Calculated properties

Pt1 S4 Zr1 in P-3m1
functional: HSE06 hybrid DFT
calculated band gap: 1.2 eV